r2SCAN+rVV10//rev-vdW-DF2 gives an adlayer of hfac on Ir(211) (1.82 nm² cell, hfac: hexafluoroacetylacetonate) (remark: not checked against measurements) an adlayer formation energy per adsorbate at 0.5 nm⁻², from H2O(g), CH4(g), HF(g) and H2(g) of 8.01 eV, an adlayer formation energy per adsorbate at 1.1 nm⁻², from H2O(g), CH4(g), HF(g) and H2(g) of 7.97 eV, an adlayer formation energy per adsorbate at 1.6 nm⁻², from H2O(g), CH4(g), HF(g) and H2(g) of 8.13 eV, an adlayer formation energy per adsorbate at 2.2 nm⁻², from H2O(g), CH4(g), HF(g) and H2(g) of 8.28 eV and an adlayer formation energy per adsorbate at 2.7 nm⁻², from H2O(g), CH4(g), HF(g) and H2(g) of 8.69 eV.
optB88-vdW//rev-vdW-DF2 predicts that a layer of surface-bound CHC on (131)-oriented C54-TiSi2 with silicon–titanium termination (unit cell with a < b < c) (1.11 nm² cell) (remark: not checked against measurements; the surface itself rearranges) has an E_form per adsorbate (mean, 6.3 nm⁻², reference states CH4(g), H2(g)) of 2.99 eV, an E_form per adsorbate (mean, 8.1 nm⁻², reference states CH4(g), H2(g)) of 3.20 eV and an E_form per adsorbate (mean, 9.0 nm⁻², reference states CH4(g), H2(g)) of 3.34 eV.
rev-vdW-DF2 gives an adlayer of CH on Rh(111) (1.01 nm² cell) an E_form per adsorbate (mean, 13.9 nm⁻², reference states CH4(g), H2(g)) of 1.17 eV and an E_form per adsorbate (mean, 15.9 nm⁻², reference states CH4(g), H2(g)) of 1.33 eV.
RPBE//rev-vdW-DF2 predicts that an adlayer of acac on Ru(10-15) (1.69 nm² cell, acac: acetylacetonate) (remark: not checked against measurements; a forced packing, past saturation) has an average formation energy per adsorbate at a coverage of 4.7 nm⁻², relative to gas-phase CH4, H2O and H2 of 7.21 eV.
r2SCAN+rVV10//rev-vdW-DF2 predicts that adsorbed HCOO on the (111) surface of platinum (1.29 nm² cell) (remark: at best metastable in rev-vdW-DF2; a forced packing, past saturation; may include the slab's own magnetism) has an average formation energy per adsorbate at a coverage of 10.9 nm⁻², relative to gas-phase H2O, CH4 and H2 of 2.78 eV.
optB88-vdW//rev-vdW-DF2 predicts that an adlayer of atomic F on W(110) (1.14 nm² cell) (remark: may be far too high, as forms that rebuild the surface were set aside) has an adlayer formation energy per adsorbate at 22.8/nm², with gas-phase F2 as the reference state of -3.03 eV.
r2SCAN+rVV10//rev-vdW-DF2 gives an adlayer of CN on Hf/N-terminated HfN(100) (1.03 nm² cell) (remark: not checked against measurements; lies above a mixture of thinner and denser layers in rev-vdW-DF2) an average formation energy per adsorbate at a coverage of 9.7 nm⁻², relative to gas-phase CH4, NH3 and H2 of 2.51 eV.
optB88-vdW//rev-vdW-DF2 predicts that an adlayer of atomic Si on Si-terminated TaSi2(10-12) (1.53 nm² cell) (remark: not checked against measurements; the surface itself rearranges) has an E_form per adsorbate (mean, 11.8 nm⁻², reference states SiH4(g), H2(g)) of -0.06 eV.
optB88-vdW//rev-vdW-DF2 predicts that an adlayer of CoCp on Si-terminated CoSi2(111) (1.49 nm² cell) (remark: not checked against measurements) has an integral formation energy per adsorbate at 4.7 nm⁻², Co(s)/CH4(g)/H2(g) references of 5.53 eV.
rev-vdW-DF2 predicts that an adlayer of N(CH3)2 on Si-terminated HfSi(210) (axes b < c < a) (1.07 nm² cell) (remark: not checked against measurements; the surface itself rearranges) has an average formation energy per adsorbate at a coverage of 6.5 nm⁻², relative to gas-phase CH4, NH3 and H2 of 1.80 eV.
rev-vdW-DF2 predicts that an adlayer of (CH3)3CN on N-terminated ε-TaN(10-11) (1.96 nm² cell) (remark: not checked against measurements; a forced packing, past saturation) has an average formation energy per adsorbate at a coverage of 4.1 nm⁻², relative to gas-phase CH4, NH3 and H2 of 1.56 eV.
r2SCAN+rVV10//rev-vdW-DF2 gives an adlayer of MoCp on Mo/N-terminated β-Mo2N(001) (1.62 nm² cell) (remark: not checked against measurements; lies above a mixture of thinner and denser layers in rev-vdW-DF2) an integral formation energy per adsorbate at 1.2 nm⁻², Mo(s)/CH4(g)/H2(g) references of 5.60 eV and an integral formation energy per adsorbate at 2.5 nm⁻², Mo(s)/CH4(g)/H2(g) references of 5.47 eV.
r2SCAN+rVV10//rev-vdW-DF2 predicts that a layer of F adatoms on the Si-terminated (10-11) surface of hexagonal MoSi2 (1.07 nm² cell) (remark: not checked against measurements; the surface itself rearranges; at best metastable in rev-vdW-DF2; may be far too high, as forms that rebuild the surface were set aside) has an adlayer formation energy per adsorbate at 15.0/nm², with gas-phase F2 as the reference state of -4.19 eV, an adlayer formation energy per adsorbate at 16.9/nm², with gas-phase F2 as the reference state of -4.13 eV and an adlayer formation energy per adsorbate at 19.7/nm², with gas-phase F2 as the reference state of -4.06 eV.
RPBE//rev-vdW-DF2 gives an adlayer of TiCp on Si-terminated TiSi(210) (axes b < c < a) (1.95 nm² cell) (remark: not checked against measurements) an integral formation energy per adsorbate at 0.5 nm⁻², Ti(s)/CH4(g)/H2(g) references of 5.50 eV, an integral formation energy per adsorbate at 1.0 nm⁻², Ti(s)/CH4(g)/H2(g) references of 5.64 eV, an integral formation energy per adsorbate at 1.5 nm⁻², Ti(s)/CH4(g)/H2(g) references of 5.62 eV, an integral formation energy per adsorbate at 2.1 nm⁻², Ti(s)/CH4(g)/H2(g) references of 5.73 eV, an integral formation energy per adsorbate at 2.6 nm⁻², Ti(s)/CH4(g)/H2(g) references of 5.73 eV and an integral formation energy per adsorbate at 3.1 nm⁻², Ti(s)/CH4(g)/H2(g) references of 5.74 eV.
RPBE//rev-vdW-DF2 gives an adsorbed layer of atomic carbon on NiSi(010) (Ni/Si-terminated, cell axes b < a < c) (1.16 nm² cell) (remark: not checked against measurements) an E_form per adsorbate (mean, 0.9 nm⁻², reference states CH4(g), H2(g)) of 2.12 eV, an E_form per adsorbate (mean, 3.5 nm⁻², reference states CH4(g), H2(g)) of 2.10 eV, an E_form per adsorbate (mean, 5.2 nm⁻², reference states CH4(g), H2(g)) of 2.35 eV and an E_form per adsorbate (mean, 6.9 nm⁻², reference states CH4(g), H2(g)) of 2.50 eV.
optB88-vdW//rev-vdW-DF2 predicts that adsorbed CHC on the (110) surface of molybdenum (1.12 nm² cell) (remark: a forced packing, past saturation) has an E_form per adsorbate (mean, 8.0 nm⁻², reference states CH4(g), H2(g)) of 2.02 eV.
RPBE//rev-vdW-DF2 gives atomic F adlayer on Si-terminated NbSi2(10-12) (1.53 nm² cell) (remark: not checked against measurements; the surface itself rearranges; lies above a mixture of thinner and denser layers in rev-vdW-DF2) an adlayer formation energy per adsorbate at 5.9/nm², with gas-phase F2 as the reference state of -3.67 eV.
r2SCAN+rVV10//rev-vdW-DF2 gives CHC-covered Si-terminated PtSi(011) (cell axes b < a < c) (1.58 nm² cell) (remark: not checked against measurements; the surface itself rearranges; at best metastable in rev-vdW-DF2; a forced packing, past saturation) an E_form per adsorbate (mean, 11.4 nm⁻², reference states CH4(g), H2(g)) of 4.76 eV.
optB88-vdW//rev-vdW-DF2 gives C2H5 adsorbed on Al/Sc-terminated Al3Sc(111) (1.16 nm² cell) (remark: not checked against measurements) an E_form per adsorbate (mean, 7.7 nm⁻², reference states CH4(g), H2(g)) of 1.39 eV, an E_form per adsorbate (mean, 8.6 nm⁻², reference states CH4(g), H2(g)) of 1.57 eV and an E_form per adsorbate (mean, 10.3 nm⁻², reference states CH4(g), H2(g)) of 1.87 eV.
RPBE//rev-vdW-DF2 gives adsorbed CN on the (111) surface of nickel (0.85 nm² cell) (remark: not checked against measurements; the surface itself rearranges) an average formation energy per adsorbate at a coverage of 5.9 nm⁻², relative to gas-phase CH4, NH3 and H2 of 2.93 eV and an average formation energy per adsorbate at a coverage of 7.1 nm⁻², relative to gas-phase CH4, NH3 and H2 of 3.01 eV.
r2SCAN+rVV10//rev-vdW-DF2 gives layer of I adatoms on the (100) surface of TiN with mixed N-Ti termination (1.07 nm² cell) (remark: not checked against measurements) an adlayer formation energy per adsorbate at 0.9/nm², with gas-phase I2 as the reference state of -2.19 eV, an adlayer formation energy per adsorbate at 1.9/nm², with gas-phase I2 as the reference state of -2.06 eV, an adlayer formation energy per adsorbate at 2.8/nm², with gas-phase I2 as the reference state of -1.97 eV, an adlayer formation energy per adsorbate at 3.7/nm², with gas-phase I2 as the reference state of -1.90 eV, an adlayer formation energy per adsorbate at 4.7/nm², with gas-phase I2 as the reference state of -1.80 eV and an adlayer formation energy per adsorbate at 5.6/nm², with gas-phase I2 as the reference state of -1.74 eV.
rev-vdW-DF2 gives Si-terminated Mo5Si3(110) with an adlayer of CN (1.01 nm² cell) (remark: not checked against measurements) an average formation energy per adsorbate at a coverage of 1.0 nm⁻², relative to gas-phase CH4, NH3 and H2 of 1.91 eV, an average formation energy per adsorbate at a coverage of 3.0 nm⁻², relative to gas-phase CH4, NH3 and H2 of 2.00 eV, an average formation energy per adsorbate at a coverage of 5.0 nm⁻², relative to gas-phase CH4, NH3 and H2 of 2.35 eV, an average formation energy per adsorbate at a coverage of 6.0 nm⁻², relative to gas-phase CH4, NH3 and H2 of 2.46 eV and an average formation energy per adsorbate at a coverage of 7.0 nm⁻², relative to gas-phase CH4, NH3 and H2 of 2.55 eV.
RPBE//rev-vdW-DF2 predicts that an adlayer of dmap on Al-terminated θ-CuAl2(001) (1.83 nm² cell, dmap: 1-dimethylamino-2-propoxide) (remark: not checked against measurements) has an adlayer formation energy per adsorbate at 0.5 nm⁻², from CH4(g), H2O(g), NH3(g) and H2(g) of 4.50 eV, an adlayer formation energy per adsorbate at 1.1 nm⁻², from CH4(g), H2O(g), NH3(g) and H2(g) of 4.61 eV, an adlayer formation energy per adsorbate at 1.6 nm⁻², from CH4(g), H2O(g), NH3(g) and H2(g) of 4.84 eV, an adlayer formation energy per adsorbate at 2.2 nm⁻², from CH4(g), H2O(g), NH3(g) and H2(g) of 4.95 eV, an adlayer formation energy per adsorbate at 2.7 nm⁻², from CH4(g), H2O(g), NH3(g) and H2(g) of 5.11 eV and an adlayer formation energy per adsorbate at 3.8 nm⁻², from CH4(g), H2O(g), NH3(g) and H2(g) of 5.54 eV.
r2SCAN+rVV10//rev-vdW-DF2 gives CN adsorbed on Al/Co-terminated CoAl(110) (0.91 nm² cell) (remark: not checked against measurements; the surface itself rearranges; at best metastable in rev-vdW-DF2; the energy of spin polarization is rev-vdW-DF2's; the slab's lower magnetic state isn't used) an average formation energy per adsorbate at a coverage of 7.7 nm⁻², relative to gas-phase CH4, NH3 and H2 of 2.21 eV.
optB88-vdW//rev-vdW-DF2 predicts that an EtCp adlayer on Co/Si-terminated CoSi(100) (1.56 nm² cell) (remark: not checked against measurements) has an E_form per adsorbate (mean, 0.6 nm⁻², reference states CH4(g), H2(g)) of 5.57 eV, an E_form per adsorbate (mean, 1.3 nm⁻², reference states CH4(g), H2(g)) of 5.55 eV, an E_form per adsorbate (mean, 1.9 nm⁻², reference states CH4(g), H2(g)) of 5.61 eV, an E_form per adsorbate (mean, 2.6 nm⁻², reference states CH4(g), H2(g)) of 5.67 eV and an E_form per adsorbate (mean, 3.8 nm⁻², reference states CH4(g), H2(g)) of 6.25 eV.
rev-vdW-DF2 gives an adlayer of CH3C on Al-terminated Al3Ta(110) (1.4 nm² cell) (remark: not checked against measurements; the surface itself rearranges; lies above a mixture of thinner and denser layers in rev-vdW-DF2) an E_form per adsorbate (mean, 8.6 nm⁻², reference states CH4(g), H2(g)) of 2.56 eV.
rev-vdW-DF2 gives the hydrogen adatom layer on (010)-oriented ScSi with Sc/Si surface termination (axes chosen so that c < a < b) (1.16 nm² cell) (remark: not checked against measurements) an adlayer formation energy per adsorbate at 0.9/nm², with gas-phase H2 as the reference state of -0.38 eV, an adlayer formation energy per adsorbate at 2.6/nm², with gas-phase H2 as the reference state of -0.38 eV, an adlayer formation energy per adsorbate at 5.2/nm², with gas-phase H2 as the reference state of -0.25 eV, an adlayer formation energy per adsorbate at 6.9/nm², with gas-phase H2 as the reference state of -0.19 eV, an adlayer formation energy per adsorbate at 9.5/nm², with gas-phase H2 as the reference state of -0.15 eV and an adlayer formation energy per adsorbate at 12.0/nm², with gas-phase H2 as the reference state of -0.13 eV.
RPBE//rev-vdW-DF2 predicts that an adlayer of atomic C on Al/Ir-terminated IrAl(110) (1.02 nm² cell) (remark: not checked against measurements; the surface itself rearranges; at best metastable in rev-vdW-DF2; may be far too high, as forms that rebuild the surface were set aside) has an E_form per adsorbate (mean, 9.8 nm⁻², reference states CH4(g), H2(g)) of 3.46 eV.
r2SCAN+rVV10//rev-vdW-DF2 predicts that adsorbed C2H5 on the (111) surface of copper (0.9 nm² cell) has an E_form per adsorbate (mean, 1.1 nm⁻², reference states CH4(g), H2(g)) of 1.57 eV, an E_form per adsorbate (mean, 2.2 nm⁻², reference states CH4(g), H2(g)) of 1.59 eV, an E_form per adsorbate (mean, 3.3 nm⁻², reference states CH4(g), H2(g)) of 1.58 eV, an E_form per adsorbate (mean, 4.4 nm⁻², reference states CH4(g), H2(g)) of 1.56 eV, an E_form per adsorbate (mean, 5.5 nm⁻², reference states CH4(g), H2(g)) of 1.60 eV and an E_form per adsorbate (mean, 6.7 nm⁻², reference states CH4(g), H2(g)) of 1.69 eV.
r2SCAN+rVV10//rev-vdW-DF2 predicts that an adlayer of SiH3 on Si-terminated Mo3Si(110) (1.35 nm² cell) (remark: not checked against measurements; lies above a mixture of thinner and denser layers in rev-vdW-DF2) has an E_form per adsorbate (mean, 7.4 nm⁻², reference states SiH4(g), H2(g)) of -0.48 eV.
rev-vdW-DF2 predicts that atomic Ni adlayer on Si-terminated NiSi2(111) (1.15 nm² cell) (remark: not checked against measurements) has an E_f per adsorbate at 0.9 nm⁻² (average, referenced to bulk Ni) of -0.28 eV and an E_f per adsorbate at 2.6 nm⁻² (average, referenced to bulk Ni) of -0.30 eV.